Computed values

r2SCAN+rVV10 gives tetragonal SrCu$_{2}$SiAs [I4mm] a D(E) averaged from about 0.2 eV below to about 0.2 eV above E$_{F}$ of 0.224 states/eV per atom. r²SCAN predicts that Ru4PtNi [Cmmm] (on the lattice of Fe4PtNi) has a D(E) averaged from about 0.2 eV below to about 0.2 eV above E$_{F}$ of 0.889 states/eV per atom. mBEEF gives hexagonal PdCu$_{3}$ [P6$_{3}$/mmc] a D(E) averaged from about 0.2 eV below to about 0.2 eV above E$_{F}$ of 0.327 states/eV per atom. r²SCAN gives rhombohedral Mg$_{2}$SbN [R$\bar{3}$m] a D(E) averaged from about 0.2 eV below to about 0.2 eV above E$_{F}$ of 0.109 states/eV per atom. In experiments on Mn3Ir (Pm-3m), the ordered moment is 2.6 μB (L12 (AuCu3 type), for Mn). GAM gives cubic Mn$_{3}$Ir [Pm$\bar{3}$m] a D(E) averaged from about 0.2 eV below to about 0.2 eV above E$_{F}$ of 0.586 states/eV per atom, a ⟨v$_{F}$⟩ of 4.159 10⁵ m/s, a spin polarization near E$_{F}$ of -30.56 % and a max. atomic spin moment m$_{s}$ of 4.051 Bohr magnetons. rVV10 predicts that trigonal TiVTaS$_{6}$ [P3m1] (lattice fixed to that of TiSnTaS$_{6}$) has a D(E) averaged from about 0.2 eV below to about 0.2 eV above E$_{F}$ of 0.520 states/eV per atom, a spin polarization near E$_{F}$ of 42.17 % and a max. atomic spin moment m$_{s}$ of 1.156 Bohr magnetons. HISS predicts that cubic Nb$_{3}$Au [Pm$\bar{3}$n] (-1.5% (111) biaxial strain) has a D(E) averaged from about 0.2 eV below to about 0.2 eV above E$_{F}$ of 1.124 states/eV per atom, a strain energy per atom of 5.086 meV atom⁻¹ and an average in-plane stress (tensile positive) of -3.188 GPa. rev-vdW-DF2 gives Hf3Te2 [I4/mmm] a D(E) averaged from about 0.2 eV below to about 0.2 eV above E$_{F}$ of 0.497 states/eV per atom.